With HSE06@PBE, we obtain for MgZn₅O₆ (Cm) (-3% uniaxial deformation along [100], cell otherwise fixed) a calculated smallest direct gap of 3.021 eV.